Relaxed structures from a DFT study of interstitial Al at the C core of the basal 30° Shockley partial in SiC (P63mc)

They can include metastable forms and reference structures, such as a clean host or a free molecule. Learned potentials proposed many of the starting structures, and made any amorphous part.

The defect in the dipole's cell (AlC448Si448, charge -3), relaxed in r2SCAN:
897
Lattice="19.1785 -20.1684 -0.681 18.2296 20.1684 0.7312 0 0 12.3107" pbc="T T T"
Si 20.818 -2.2 0.136
C 15.426 -0.33 0.082
Si 11.848 0.29 0.104
C 17.262 -17.956 0.188
Si 20.829 -17.333 0.192
C 20.898 -5.354 0.244
Si 19.105 -4.728 0.23
C 19.055 -2.834 0.16
C 24.432 -2.801 0.188
Si 15.495 -2.217 0.186
Si 26.208 -2.137 0.199
C 10.158 -0.387 0.158
C 15.551 -15.432 0.288
C 20.886 -15.441 0.251
Si 19.115 -14.811 0.262
C 19.144 -12.912 0.297
C 24.504 -12.926 0.325
Si 15.588 -12.288 0.329
Si 20.93 -12.294 0.297
C 15.594 -10.403 0.325
C 20.934 -10.399 0.307
Si 17.371 -9.772 0.304
Si 22.717 -9.767 0.329
C 17.363 -7.879 0.284
C 22.707 -7.863 0.321
Si 15.583 -7.258 0.297
Si 20.92 -7.246 0.287
C 15.566 -5.376 0.267
Si 13.783 -4.75 0.303
Si 24.473 -4.697 0.281
C 13.753 -2.865 0.258
C 13.808 -12.902 0.368
C 10.258 -10.39 0.426
C 26.29 -10.403 0.394
Si 12.038 -9.771 0.374
C 12.034 -7.893 0.352
Si 10.252 -7.281 0.407
Si 26.285 -7.213 0.397
C 10.248 -5.42 0.407
C 26.28 -5.299 0.362
Si 10.223 -2.251 0.374
Si 28.072 -9.769 0.46
C 28.066 -7.853 0.483
Si 8.482 -4.778 0.491
Si 29.893 -4.698 0.545
C 8.48 -2.913 0.541
C 31.67 -5.35 0.597
C 29.936 -2.801 0.603
Si 4.984 -2.218 0.631
C 3.204 -2.849 0.652
Si 31.75 -2.189 0.688
C 5.038 -0.33 0.713
C 31.875 -0.297 0.835
Si 3.304 0.312 0.753
Si 35.411 0.325 0.83
Si 8.625 0.266 0.903
Si 30.141 0.348 0.91
C 3.412 2.201 0.871
C 30.2 2.244 1.026
Si 7.046 2.793 0.967
Si 33.736 2.848 0.96
C 7.088 4.693 1.016
Si 5.307 5.334 0.975
C 8.838 2.156 1.089
Si 28.482 2.973 1.144
Si 32.02 5.374 1.072
C 10.699 7.23 1.148
Si 7.117 7.855 1.053
C 28.491 4.828 1.166
Si 10.711 5.317 1.159
Si 26.713 5.42 1.244
C 26.71 7.297 1.233
Si 12.478 7.858 1.222
Si 28.491 7.906 1.174
C 12.468 9.761 1.226
Si 24.928 10.401 1.224
C 24.927 12.279 1.213
C 25.001 2.252 1.319
C 12.515 4.705 1.281
C 23.185 4.753 1.326
Si 16.08 5.35 1.342
Si 21.407 5.372 1.348
C 16.057 7.249 1.295
C 21.386 7.264 1.313
Si 17.829 7.876 1.311
Si 23.156 7.896 1.286
C 17.819 9.765 1.295
C 23.15 9.775 1.264
Si 14.25 10.392 1.267
Si 19.596 10.398 1.292
C 14.253 12.293 1.284
C 19.601 12.29 1.295
Si 12.471 12.924 1.251
Si 17.825 12.915 1.306
Si 23.157 12.909 1.261
C 17.846 14.803 1.334
C 23.167 14.787 1.287
Si 16.076 15.439 1.335
Si 21.404 15.431 1.327
Si 25.076 0.353 1.44
C 14.369 2.197 1.435
C 19.716 2.216 1.436
Si 12.548 2.805 1.377
Si 17.927 2.836 1.438
Si 23.227 2.865 1.376
C 17.872 4.727 1.369
C 16.122 17.333 1.395
Si 17.912 17.965 1.408
C 23.346 -0.298 1.53
Si 19.809 0.32 1.541
C 17.986 19.858 1.483
C 18.063 -0.321 1.583
Si 14.488 0.299 1.592
C 19.916 -17.958 1.714
Si 18.158 -17.327 1.736
C 16.394 -2.844 1.731
C 21.733 -2.824 1.697
Si 18.148 -2.209 1.688
Si 23.502 -2.182 1.692
C 12.757 -0.344 1.658
C 18.213 -15.436 1.795
Si 16.446 -14.806 1.827
Si 21.789 -14.816 1.802
C 21.819 -12.914 1.836
Si 18.254 -12.29 1.84
C 18.261 -10.4 1.843
Si 20.041 -9.77 1.842
C 14.699 -7.884 1.844
C 20.031 -7.872 1.827
Si 18.247 -7.252 1.817
C 18.226 -5.365 1.78
C 23.583 -5.335 1.822
Si 16.438 -4.736 1.791
Si 21.783 -4.719 1.777
C 27.205 -2.721 1.818
Si 12.837 -2.227 1.786
C 16.473 -12.911 1.86
Si 12.927 -12.274 1.917
Si 23.61 -12.299 1.86
C 12.929 -10.396 1.906
C 23.611 -10.397 1.876
Si 14.705 -9.771 1.867
Si 25.396 -9.763 1.922
C 25.388 -7.848 1.926
Si 12.918 -7.266 1.878
Si 23.598 -7.233 1.865
C 12.907 -5.392 1.857
Si 11.129 -4.763 1.918
Si 27.19 -4.655 1.907
C 11.107 -2.893 1.902
Si 9.366 -9.77 1.973
C 9.362 -7.895 1.956
Si 7.587 -7.275 2.013
Si 28.965 -7.224 2.039
C 7.588 -5.408 2.03
C 28.974 -5.317 2.053
Si 5.828 -4.754 2.092
C 5.84 -2.871 2.147
Si 7.617 -2.253 2.107
Si 29.05 -2.157 2.144
Si 32.578 -4.721 2.16
C 32.626 -2.825 2.226
Si 2.332 -2.209 2.202
C 7.614 -0.376 2.25
Si 34.425 -2.198 2.262
C 2.389 -0.316 2.272
Si 0.647 0.322 2.303
Si 5.916 0.294 2.274
Si 27.635 0.552 2.349
C 34.512 -0.305 2.36
Si 32.757 0.334 2.4
Si 4.323 2.824 2.432
C 29.272 -0.292 2.455
C 6.087 2.18 2.454
C 32.841 2.221 2.495
C 4.386 4.718 2.495
Si 31.092 2.863 2.567
C 31.125 4.752 2.617
Si 8.007 5.306 2.58
C 8.012 7.225 2.6
C 27.62 2.37 2.708
Si 9.793 2.736 2.658
C 9.802 4.664 2.659
Si 29.373 5.418 2.697
C 29.379 7.296 2.705
Si 9.797 7.852 2.673
C 9.788 9.761 2.691
Si 25.854 2.919 2.829
C 25.828 4.791 2.801
Si 13.399 5.332 2.824
Si 24.057 5.396 2.849
C 13.382 7.238 2.778
C 24.045 7.281 2.823
Si 15.157 7.867 2.822
Si 20.495 7.884 2.85
Si 25.82 7.904 2.778
C 15.146 9.762 2.813
C 20.486 9.769 2.83
C 25.817 9.777 2.756
Si 11.57 10.394 2.755
Si 16.925 10.394 2.832
Si 22.262 10.402 2.807
C 11.569 12.303 2.776
C 16.93 12.291 2.841
C 22.264 12.287 2.803
Si 15.151 12.916 2.831
Si 20.492 12.914 2.834
C 11.635 2.169 2.902
C 22.363 2.23 2.935
C 15.199 4.717 2.884
C 20.532 4.736 2.899
Si 18.749 5.361 2.898
C 18.725 7.256 2.857
C 15.174 14.808 2.86
C 20.508 14.797 2.861
Si 18.742 15.435 2.881
C 18.78 17.327 2.937
C 26.055 -0.247 2.994
Si 22.45 0.335 3.05
C 17.048 2.207 2.987
Si 15.242 2.823 2.966
Si 20.584 2.847 2.958
C 15.399 -0.33 3.148
C 20.707 -0.313 3.096
Si 17.145 0.31 3.102
C 19.055 -2.835 3.238
Si 20.816 -2.2 3.215
Si 11.777 0.264 3.167
C 17.263 -17.955 3.267
Si 20.818 -17.33 3.268
C 20.881 -15.438 3.33
Si 19.112 -14.809 3.341
C 15.561 -5.374 3.343
C 20.898 -5.355 3.323
Si 19.105 -4.729 3.308
C 13.736 -2.858 3.328
C 24.449 -2.788 3.264
Si 15.482 -2.217 3.259
Si 26.236 -2.117 3.283
C 15.552 -15.432 3.365
C 13.809 -12.902 3.446
C 19.142 -12.911 3.375
C 24.502 -12.925 3.402
Si 15.588 -12.287 3.406
Si 20.928 -12.292 3.376
C 15.593 -10.402 3.403
C 20.933 -10.398 3.385
Si 17.37 -9.771 3.382
Si 22.716 -9.766 3.408
C 12.033 -7.891 3.428
C 17.362 -7.878 3.362
C 22.706 -7.863 3.4
Si 15.58 -7.256 3.374
Si 20.919 -7.246 3.365
C 26.282 -5.299 3.438
Si 13.775 -4.745 3.377
Si 24.479 -4.691 3.359
C 10.198 -0.474 3.399
C 10.258 -10.39 3.503
C 26.289 -10.403 3.471
Si 12.038 -9.77 3.451
Si 28.071 -9.768 3.539
Si 10.255 -7.273 3.48
Si 26.285 -7.213 3.474
C 10.252 -5.405 3.477
Si 10.224 -2.25 3.468
C 28.066 -7.853 3.56
Si 8.479 -4.785 3.557
Si 29.892 -4.699 3.628
C 8.473 -2.929 3.596
C 31.67 -5.35 3.676
C 3.193 -2.853 3.726
C 29.932 -2.803 3.694
Si 4.968 -2.227 3.702
Si 8.631 0.241 3.706
Si 31.745 -2.185 3.773
C 4.987 -0.337 3.773
Si 3.27 0.314 3.825
C 31.856 -0.293 3.932
Si 35.414 0.326 3.911
C 3.394 2.204 3.942
Si 30.101 0.356 4.006
Si 7.03 2.787 4.029
Si 33.737 2.848 4.038
C 8.809 2.125 4.087
C 30.203 2.242 4.111
C 7.081 4.689 4.089
Si 5.301 5.335 4.052
Si 32.021 5.375 4.15
Si 7.115 7.855 4.133
Si 28.476 2.929 4.232
C 28.486 4.804 4.247
Si 10.701 5.298 4.229
C 10.695 7.219 4.22
Si 26.715 5.415 4.322
C 26.711 7.294 4.311
Si 12.475 7.852 4.3
Si 28.49 7.907 4.252
C 12.466 9.757 4.303
C 23.149 9.774 4.341
Si 14.248 10.39 4.346
Si 24.927 10.399 4.301
C 24.925 12.276 4.29
Si 12.471 12.923 4.33
Si 23.155 12.906 4.338
C 25 2.261 4.394
Si 12.527 2.791 4.446
C 12.507 4.694 4.354
C 17.872 4.726 4.445
C 23.184 4.754 4.404
Si 16.08 5.348 4.418
Si 21.407 5.372 4.425
C 16.057 7.248 4.372
C 21.386 7.264 4.391
Si 17.829 7.875 4.389
Si 23.155 7.896 4.364
C 17.819 9.765 4.373
Si 19.596 10.398 4.37
C 14.252 12.292 4.361
C 19.601 12.29 4.374
Si 17.825 12.915 4.384
C 17.847 14.802 4.413
C 23.163 14.783 4.362
Si 16.076 15.439 4.414
Si 21.4 15.428 4.403
Si 25.114 0.37 4.501
C 14.356 2.193 4.509
C 19.715 2.215 4.511
Si 17.925 2.835 4.511
Si 23.228 2.866 4.451
C 16.123 17.333 4.473
Si 17.912 17.965 4.488
C 23.366 -0.289 4.591
Si 19.804 0.319 4.616
C 17.988 19.859 4.567
C 12.748 -0.349 4.737
C 18.057 -0.322 4.655
Si 14.477 0.295 4.67
C 19.923 -17.959 4.799
Si 18.162 -17.328 4.817
C 16.39 -2.846 4.803
C 21.736 -2.821 4.772
Si 18.145 -2.21 4.762
Si 23.506 -2.174 4.765
C 18.214 -15.437 4.875
Si 16.447 -14.806 4.906
Si 21.79 -14.817 4.88
C 16.473 -12.911 4.938
C 21.819 -12.915 4.913
Si 18.255 -12.291 4.919
Si 23.609 -12.299 4.938
C 18.261 -10.401 4.921
Si 14.705 -9.771 4.945
Si 20.041 -9.77 4.921
C 14.699 -7.885 4.922
C 20.031 -7.873 4.905
Si 18.247 -7.253 4.895
Si 23.599 -7.233 4.942
C 12.907 -5.395 4.933
C 18.225 -5.365 4.857
C 23.583 -5.336 4.897
Si 16.436 -4.736 4.866
Si 21.784 -4.718 4.854
C 27.196 -2.732 4.9
Si 12.832 -2.228 4.866
Si 12.928 -12.273 4.994
C 12.929 -10.396 4.983
C 23.611 -10.397 4.954
Si 9.367 -9.769 5.048
Si 25.396 -9.763 5
C 9.363 -7.895 5.029
C 25.389 -7.847 5.003
Si 12.919 -7.267 4.954
Si 11.128 -4.769 5.005
Si 27.188 -4.658 4.985
C 11.102 -2.904 5.004
Si 7.586 -7.278 5.088
Si 28.964 -7.226 5.117
C 7.585 -5.414 5.103
C 28.972 -5.321 5.132
Si 7.601 -2.29 5.132
C 7.552 -0.421 5.069
Si 5.822 -4.762 5.167
Si 32.58 -4.723 5.237
C 5.828 -2.883 5.217
Si 29.021 -2.146 5.223
C 32.631 -2.828 5.302
Si 2.337 -2.209 5.284
Si 34.428 -2.198 5.34
Si 5.878 0.286 5.304
C 2.402 -0.316 5.366
C 34.52 -0.306 5.437
Si 0.654 0.321 5.391
C 29.158 -0.262 5.516
Si 32.77 0.335 5.469
C 6.062 2.17 5.509
Si 4.313 2.821 5.502
C 32.845 2.222 5.573
Si 31.096 2.865 5.642
C 4.385 4.716 5.572
Si 9.763 2.726 5.694
C 9.794 4.65 5.728
C 31.127 4.754 5.694
Si 8.002 5.297 5.656
C 8.011 7.221 5.676
Si 9.796 7.846 5.748
C 27.591 2.373 5.781
Si 29.374 5.42 5.766
C 29.38 7.297 5.78
C 9.787 9.759 5.767
C 25.817 9.777 5.833
Si 11.569 10.392 5.832
Si 25.839 2.929 5.903
C 25.823 4.798 5.881
Si 13.394 5.323 5.9
Si 24.053 5.4 5.927
C 13.38 7.232 5.854
C 18.725 7.255 5.934
C 24.044 7.283 5.901
Si 15.155 7.863 5.899
Si 20.495 7.883 5.928
Si 25.82 7.904 5.855
C 15.145 9.76 5.89
C 20.486 9.768 5.908
Si 16.925 10.393 5.91
Si 22.262 10.401 5.885
C 11.568 12.302 5.854
C 16.93 12.29 5.919
C 22.265 12.287 5.883
Si 15.151 12.915 5.909
Si 20.493 12.914 5.913
C 15.175 14.806 5.938
C 20.51 14.797 5.941
C 25.948 -0.286 6.049
C 11.615 2.158 5.982
C 22.365 2.229 6.012
Si 15.248 2.819 6.034
Si 20.583 2.846 6.035
C 15.199 4.714 5.958
C 20.533 4.735 5.977
Si 18.748 5.359 5.975
Si 18.743 15.436 5.96
C 18.783 17.328 6.017
Si 22.46 0.335 6.118
Si 27.589 0.556 6.145
C 17.053 2.206 6.058
C 15.411 -0.335 6.217
C 20.712 -0.312 6.169
Si 11.77 0.268 6.23
Si 17.15 0.31 6.175
C 17.264 -17.956 6.347
C 19.054 -2.835 6.314
C 24.432 -2.801 6.343
Si 15.486 -2.22 6.333
Si 20.818 -2.2 6.29
Si 20.837 -17.335 6.353
C 15.552 -15.433 6.444
C 20.889 -15.443 6.409
Si 19.117 -14.812 6.419
C 17.363 -7.879 6.44
Si 20.92 -7.246 6.442
C 15.563 -5.376 6.42
C 20.898 -5.354 6.4
Si 19.105 -4.729 6.385
Si 24.474 -4.698 6.437
C 13.743 -2.869 6.4
Si 26.208 -2.137 6.355
Si 8.42 0.262 6.437
C 13.808 -12.902 6.524
C 19.144 -12.913 6.453
C 24.502 -12.928 6.478
Si 15.588 -12.288 6.484
Si 20.931 -12.295 6.455
C 15.594 -10.403 6.48
C 20.935 -10.4 6.464
C 26.289 -10.404 6.548
Si 12.038 -9.772 6.528
Si 17.371 -9.772 6.46
Si 22.717 -9.768 6.486
C 12.034 -7.893 6.505
C 22.707 -7.863 6.478
Si 15.582 -7.259 6.452
C 26.28 -5.3 6.517
Si 13.779 -4.752 6.451
C 10.258 -10.39 6.58
Si 28.072 -9.771 6.616
C 28.066 -7.855 6.638
Si 10.254 -7.282 6.557
Si 26.285 -7.214 6.553
C 10.248 -5.421 6.555
Si 8.477 -4.794 6.628
C 8.466 -2.936 6.649
Si 10.211 -2.288 6.562
C 10.119 -0.439 6.646
Si 29.893 -4.698 6.7
C 31.67 -5.35 6.753
C 3.207 -2.849 6.806
C 29.936 -2.801 6.759
Si 4.99 -2.222 6.785
Si 31.75 -2.189 6.844
C 5.06 -0.334 6.876
Si 3.32 0.309 6.918
C 31.875 -0.297 6.991
Si 35.414 0.325 6.991
C 8.711 2.068 7.032
C 3.424 2.198 7.033
Si 30.141 0.348 7.066
Si 7.017 2.787 7.084
Si 33.738 2.847 7.118
Si 5.309 5.331 7.131
C 30.2 2.244 7.182
C 7.083 4.688 7.168
Si 32.02 5.374 7.228
Si 7.116 7.851 7.211
Si 28.482 2.973 7.3
C 28.491 4.828 7.321
Si 10.696 5.287 7.313
C 10.698 7.218 7.29
Si 28.491 7.906 7.329
C 12.51 4.683 7.431
Si 26.713 5.42 7.399
C 16.056 7.246 7.449
C 26.71 7.297 7.389
Si 12.473 7.851 7.374
Si 23.156 7.896 7.442
C 12.467 9.757 7.38
C 23.15 9.774 7.42
Si 14.248 10.389 7.423
Si 19.596 10.398 7.448
Si 24.928 10.4 7.38
C 14.252 12.292 7.439
C 24.928 12.278 7.37
Si 12.471 12.923 7.407
Si 23.157 12.907 7.418
C 23.167 14.783 7.443
C 25 2.252 7.475
Si 12.549 2.775 7.535
Si 23.227 2.865 7.531
C 17.871 4.725 7.522
C 23.185 4.753 7.482
Si 16.078 5.345 7.494
Si 21.407 5.372 7.503
C 21.386 7.264 7.469
Si 17.828 7.874 7.466
C 17.819 9.764 7.451
C 19.601 12.29 7.452
Si 17.825 12.915 7.462
C 17.847 14.803 7.491
Si 16.077 15.439 7.492
Si 21.405 15.43 7.482
Si 25.076 0.353 7.595
C 14.38 2.187 7.571
C 19.714 2.215 7.588
Si 17.923 2.834 7.587
C 16.124 17.333 7.552
Si 17.915 17.965 7.568
C 17.99 19.858 7.65
C 18.059 -0.322 7.73
C 23.346 -0.298 7.685
Si 14.495 0.29 7.729
Si 19.806 0.319 7.692
Si 18.146 -2.209 7.839
Si 23.502 -2.182 7.847
C 12.767 -0.372 7.791
C 19.929 -17.961 7.875
Si 18.166 -17.33 7.894
C 18.225 -5.365 7.935
Si 16.437 -4.736 7.943
Si 21.783 -4.719 7.933
C 16.391 -2.845 7.881
C 21.732 -2.824 7.852
Si 12.843 -2.249 7.935
C 18.217 -15.439 7.952
Si 16.449 -14.808 7.983
Si 21.802 -14.826 7.96
C 16.474 -12.912 8.016
C 21.824 -12.921 7.992
Si 18.256 -12.292 7.996
Si 23.615 -12.306 8.017
C 18.262 -10.402 7.998
C 23.613 -10.402 8.033
Si 14.706 -9.773 8.023
Si 20.041 -9.771 7.998
C 14.701 -7.888 8
C 20.031 -7.873 7.983
Si 12.921 -7.273 8.033
Si 18.247 -7.253 7.972
Si 23.599 -7.233 8.021
C 12.912 -5.402 8.011
C 23.583 -5.336 7.978
C 27.205 -2.721 7.974
Si 12.927 -12.274 8.072
C 12.929 -10.396 8.061
Si 9.367 -9.769 8.128
Si 25.397 -9.765 8.078
C 9.364 -7.894 8.11
C 25.388 -7.849 8.081
Si 11.133 -4.795 8.076
Si 27.19 -4.655 8.062
C 11.113 -2.937 8.07
C 7.723 -0.413 8.091
Si 7.59 -7.272 8.169
Si 28.965 -7.225 8.194
C 7.593 -5.403 8.186
C 28.974 -5.318 8.209
Si 5.831 -4.754 8.247
Si 7.635 -2.265 8.202
Si 32.578 -4.722 8.315
C 5.853 -2.872 8.299
Si 29.05 -2.157 8.299
Si 9.486 0.129 8.328
C 32.626 -2.825 8.381
Si 2.347 -2.208 8.362
Si 34.425 -2.198 8.418
C 2.42 -0.317 8.442
Si 6.043 0.286 8.42
C 34.511 -0.306 8.517
Si 0.667 0.319 8.467
Si 27.635 0.552 8.504
C 29.271 -0.292 8.61
Si 32.756 0.333 8.556
C 6.148 2.164 8.622
Si 4.364 2.806 8.598
C 32.841 2.22 8.651
Si 31.092 2.863 8.723
C 4.403 4.704 8.653
Si 8.025 5.289 8.736
Al 9.826 2.65 8.813
C 9.802 4.695 8.812
C 31.125 4.752 8.773
C 8.007 7.221 8.754
Si 9.796 7.838 8.823
C 9.788 9.755 8.844
C 27.619 2.37 8.863
Si 29.373 5.418 8.853
C 13.379 7.233 8.929
C 29.379 7.296 8.861
Si 25.82 7.905 8.934
C 25.817 9.778 8.912
Si 11.569 10.391 8.909
C 11.568 12.302 8.931
Si 25.853 2.919 8.984
C 15.198 4.712 9.036
C 25.828 4.791 8.957
Si 13.394 5.323 8.973
Si 24.056 5.396 9.004
C 18.724 7.254 9.012
C 24.045 7.281 8.979
Si 15.153 7.863 8.976
Si 20.495 7.883 9.005
C 15.145 9.76 8.968
C 20.487 9.769 8.986
Si 16.925 10.393 8.987
Si 22.262 10.402 8.963
C 16.93 12.29 8.997
C 22.266 12.288 8.961
Si 15.151 12.916 8.987
Si 20.494 12.915 8.99
C 15.174 14.807 9.016
C 20.513 14.799 9.019
Si 18.746 15.436 9.038
C 26.055 -0.247 9.149
C 11.775 2.111 9.087
C 17.053 2.206 9.138
C 22.361 2.23 9.089
Si 15.247 2.817 9.115
Si 20.581 2.847 9.112
C 20.531 4.736 9.054
Si 18.747 5.359 9.052
C 18.789 17.328 9.094
C 20.705 -0.312 9.249
Si 22.448 0.335 9.204
C 15.411 -0.332 9.297
Si 17.153 0.31 9.252
C 17.265 -17.956 9.422
Si 20.842 -17.339 9.427
C 19.053 -2.835 9.392
C 24.448 -2.788 9.42
Si 15.489 -2.218 9.412
Si 20.815 -2.2 9.369
Si 26.236 -2.117 9.438
Si 11.959 0.258 9.362
C 15.553 -15.433 9.52
C 20.892 -15.446 9.486
Si 19.119 -14.814 9.496
C 19.145 -12.915 9.53
Si 20.932 -12.297 9.531
C 20.935 -10.401 9.54
Si 17.371 -9.772 9.537
C 17.363 -7.879 9.517
Si 15.582 -7.259 9.53
Si 20.919 -7.246 9.52
C 15.564 -5.376 9.499
C 20.897 -5.355 9.478
Si 13.779 -4.753 9.532
Si 19.104 -4.729 9.463
Si 24.479 -4.691 9.514
C 13.742 -2.865 9.483
C 13.809 -12.903 9.601
C 24.512 -12.941 9.558
Si 15.589 -12.289 9.562
C 15.594 -10.404 9.558
C 26.29 -10.404 9.627
Si 12.037 -9.771 9.607
Si 22.717 -9.769 9.563
C 12.033 -7.891 9.584
C 22.707 -7.865 9.555
Si 10.252 -7.277 9.638
Si 26.286 -7.214 9.629
C 10.248 -5.41 9.64
C 26.282 -5.3 9.593
C 10.257 -10.389 9.659
Si 28.073 -9.771 9.692
C 28.067 -7.855 9.715
Si 8.473 -4.77 9.72
Si 10.263 -2.372 9.653
C 10.335 -0.561 9.676
C 31.669 -5.35 9.831
Si 29.891 -4.7 9.783
C 8.47 -2.889 9.76
C 29.932 -2.803 9.849
C 3.217 -2.846 9.884
Si 5.006 -2.219 9.862
Si 31.744 -2.185 9.928
C 5.101 -0.332 9.94
Si 3.343 0.307 9.985
C 31.854 -0.293 10.087
Si 35.416 0.325 10.065
C 3.431 2.195 10.107
Si 30.1 0.356 10.161
Si 7.132 2.721 10.232
Si 33.738 2.847 10.193
Si 5.331 5.31 10.209
C 30.202 2.242 10.266
C 7.121 4.652 10.254
Si 32.021 5.374 10.305
Si 7.119 7.853 10.284
Si 28.476 2.929 10.387
C 28.486 4.804 10.403
Si 10.7 5.296 10.369
C 10.699 7.223 10.379
Si 28.49 7.908 10.407
C 24.928 12.281 10.448
C 8.918 2.076 10.471
C 25 2.261 10.549
C 12.514 4.697 10.51
Si 26.715 5.415 10.477
C 16.056 7.246 10.526
C 21.386 7.264 10.546
C 26.711 7.294 10.466
Si 12.475 7.853 10.453
Si 17.828 7.874 10.544
Si 23.156 7.897 10.519
C 12.468 9.758 10.457
C 17.819 9.765 10.528
C 23.151 9.775 10.497
Si 14.249 10.39 10.5
Si 19.596 10.398 10.526
Si 24.928 10.402 10.458
C 14.252 12.292 10.517
C 19.601 12.29 10.529
Si 12.471 12.923 10.484
Si 17.826 12.915 10.539
Si 23.158 12.91 10.495
C 23.171 14.788 10.521
Si 12.573 2.795 10.605
Si 23.227 2.866 10.606
C 17.871 4.726 10.6
C 23.184 4.754 10.559
Si 16.078 5.346 10.572
Si 21.406 5.372 10.58
C 17.848 14.803 10.568
Si 16.077 15.439 10.569
Si 21.409 15.433 10.56
C 16.125 17.333 10.628
Si 17.916 17.965 10.643
C 23.364 -0.289 10.746
Si 25.114 0.37 10.656
C 14.397 2.194 10.68
C 19.715 2.215 10.667
Si 17.924 2.835 10.668
C 17.992 19.857 10.72
C 18.058 -0.32 10.812
Si 14.531 0.299 10.838
Si 19.805 0.32 10.772
C 19.927 -17.961 10.949
C 21.735 -2.821 10.927
Si 18.146 -2.208 10.918
Si 23.506 -2.174 10.919
C 12.822 -0.361 10.927
Si 9.231 0.24 10.88
Si 18.164 -17.33 10.969
C 18.216 -15.439 11.028
Si 21.799 -14.821 11.035
C 18.225 -5.364 11.013
Si 16.437 -4.736 11.022
Si 21.784 -4.717 11.009
C 16.392 -2.844 10.961
Si 12.86 -2.244 11.034
Si 16.448 -14.807 11.06
C 16.474 -12.912 11.093
C 21.823 -12.918 11.069
Si 12.928 -12.274 11.149
Si 18.256 -12.292 11.073
Si 23.615 -12.305 11.091
C 12.929 -10.396 11.139
C 18.261 -10.402 11.075
C 23.613 -10.401 11.108
Si 14.707 -9.773 11.1
Si 20.041 -9.771 11.075
C 14.702 -7.888 11.078
C 20.031 -7.873 11.06
Si 12.923 -7.274 11.112
Si 18.247 -7.252 11.05
Si 23.599 -7.233 11.096
C 12.917 -5.404 11.093
C 23.583 -5.336 11.052
Si 27.188 -4.659 11.14
C 27.196 -2.732 11.055
Si 9.366 -9.769 11.205
Si 25.397 -9.764 11.154
C 9.363 -7.894 11.189
C 25.389 -7.848 11.158
Si 7.589 -7.27 11.247
Si 11.14 -4.798 11.172
C 11.134 -2.946 11.175
Si 28.964 -7.226 11.271
C 7.592 -5.399 11.267
C 28.972 -5.321 11.287
Si 5.831 -4.75 11.328
Si 32.579 -4.723 11.391
C 5.848 -2.868 11.386
Si 2.345 -2.208 11.436
Si 7.622 -2.241 11.358
Si 29.02 -2.146 11.378
C 32.631 -2.828 11.456
Si 34.427 -2.198 11.493
C 2.419 -0.316 11.506
Si 0.664 0.319 11.537
Si 5.981 0.293 11.516
C 7.665 -0.386 11.57
C 34.518 -0.306 11.589
Si 32.769 0.335 11.623
C 29.158 -0.262 11.671
C 6.111 2.174 11.702
C 32.844 2.222 11.727
Si 4.346 2.815 11.67
C 4.397 4.71 11.729
Si 31.096 2.866 11.797
C 31.127 4.754 11.849
Si 8.017 5.302 11.813
C 8.014 7.224 11.833
C 27.59 2.373 11.937
Si 9.825 2.79 11.943
C 9.818 4.69 11.913
Si 29.374 5.42 11.921
C 29.379 7.297 11.935
Si 9.8 7.849 11.903
C 9.789 9.76 11.924
C 25.823 4.798 12.036
C 13.381 7.239 12.01
Si 25.82 7.904 12.01
C 15.146 9.761 12.045
C 25.817 9.777 11.989
Si 11.57 10.393 11.986
Si 22.263 10.402 12.041
C 11.569 12.302 12.009
C 22.265 12.288 12.037
Si 25.839 2.929 12.059
C 15.201 4.719 12.118
C 20.532 4.735 12.132
Si 13.397 5.332 12.052
Si 18.748 5.359 12.131
Si 24.053 5.4 12.082
C 18.724 7.255 12.09
C 24.044 7.283 12.056
Si 15.156 7.866 12.054
Si 20.495 7.883 12.083
C 20.487 9.769 12.063
Si 16.925 10.394 12.064
C 16.93 12.291 12.074
Si 15.151 12.916 12.064
Si 20.494 12.915 12.067
C 15.175 14.807 12.093
C 20.512 14.799 12.094
Si 18.745 15.437 12.115
C 25.948 -0.286 12.204
C 11.667 2.183 12.15
C 17.059 2.208 12.224
C 22.365 2.23 12.167
Si 15.258 2.826 12.203
Si 20.583 2.846 12.191
C 18.787 17.329 12.17
C 20.712 -0.311 12.326
Si 17.161 0.312 12.341
Si 22.46 0.335 12.274
Si 27.589 0.556 12.3
